{"formula": "MnPd3Zn4", "sg": "P4/mmm", "case": "biaxial ε∥ = +2%, (001) plane", "xc": "TASK", "mean density of states in a window of roughly ±0.2 eV centred on EF [states/eV per atom]": 0.341, "DOS spin polarization near EF [%]": -14.99, "highest spin moment of any atom [Bohr magnetons]": 4.035}